Calculated properties

According to ωB97X-D3(BJ), gaseous ZnCl(dmp)⁺ (doublet, cation of: chloro(3-dimethylaminopropyl)zinc) has a Zn partial atomic charge (Hirshfeld) of 0.56 e, a Cl partial atomic charge (Hirshfeld) of -0.23 e, a Hirshfeld charge on the 3-dimethylaminopropyl ligand of 0.67 e, a spin population (Hirshfeld) of the zinc atom of 0.12, a spin population (Hirshfeld) of the chlorine atom of 0.05 and a Hirshfeld spin population on the 3-dimethylaminopropyl ligand of 0.83.
At the scalar-relativistic CCSD(T) level, an isolated pair of neutral Be and Cl atoms (lowest electronic state found, spin-unrestricted) (remark: unlike r2SCAN's) shows a net number of unpaired electrons at 0.07 Å of 1.
According to transition-state theory on rev-vdW-DF2//r2SCAN+rVV10, MoO2Cl2 adsorbed on a full inhibitor layer of butylphosphonic acid (bound by BuPO3H2 → PC4H10O3* + ½ H2; 5.4 per nm²) on bare W(110) (1.48 nm² cell, gas at 10 Pa) (remark: not checked against measurements; the adsorbed precursor is ionized, so this holds only at about one per cell; with estimated vibrations) has a log10(θ) at adsorption-desorption equilibrium for the intact molecule, 400 °C, reactions ignored of -6.5.
According to harmonic transition-state theory on r2SCAN+rVV10//rev-vdW-DF2, the surface reaction AlH<sub>3</sub>F* + TiF<sub>3</sub>* → TiHF<sub>3</sub>* + AlH<sub>2</sub>F* on the Al-terminated γ-TiAl(110) surface (remark: the same calculation in rev-vdW-DF2 missed its lab check on barriers; a bond is so stretched that an adsorbate may be little more than its pieces; the energy of spin polarization is rev-vdW-DF2's; the barrier may be far too high, as the path may not begin at the reactant's lowest pose; the path may not begin at the reactant's pose; the slab's lower magnetic state isn't used) has a 200 °C forward rate constant per site at unit coverages, log10(k/s⁻¹) of 6.0, a 300 °C forward rate constant per site at unit coverages, log10(k/s⁻¹) of 7.1 and a 400 °C forward rate constant per site at unit coverages, log10(k/s⁻¹) of 7.9.
At the r2SCAN+rVV10 level, a free-standing (110) film of 7 cation layers cut from zinc blende (F-43m) AlN (indices in the a, b, c = 4.4, 4.4, 4.4 Å setting, adsorbate-free) (remark: this method missed its lab check) shows a percentage change from bulk in the separation of cation layers 1 and 2 (labelled from the surface inwards, mean of upper and lower faces) of -15.5 %, a percentage change from bulk in the separation of cation layers 2 and 3 (labelled from the surface inwards, mean of upper and lower faces) of 3.8 % and a percentage change from bulk in the separation of cation layers 3 and 4 (labelled from the surface inwards, mean of upper and lower faces) of -0.7 %.
At the rev-vdW-DF2 level, CO on Ru(10-15) shows a smallest bond length between C of the adsorbate and Ru of the surface of 2.05 angstrom, a smallest bond length between O of the adsorbate and Ru of the surface of 2.29 angstrom and an intra-adsorbate C–O bond length of 1.31 angstrom.
At the CCSD(T)//ωB97X-D3(BJ) level, the gas-phase dissociation GeMe(OH)3 → GeMe(OH)2 + OH (remark: not checked against measurements) shows a D_0 of 4.68 eV.
At the ωB97M-V/SMD//B3LYP-D4 level, GeH<sub>2</sub>(SiH<sub>3</sub>)–SiH<sub>3</sub> + H<sub>3</sub>O⁺(aq) (Ge–Si acid hydrolysis, SiGe cluster model) (direct mechanism with no adduct intermediate, 3 additional explicit waters, etchant concentration 1 mol/L) (remark: this method missed its lab check) shows an electronic energy of the pre-reaction complex with respect to the separated reactants of -21.0 kJ mol⁻¹, an electronic energy of the transition state relative to the separated reactants (Ge-O forms, Ge-Si breaks and 2 H transfers) of 152.9 kJ/mol and a ΔE<sub>elec</sub> of the product complex vs. separated reactants of -17.6 kJ mol⁻¹.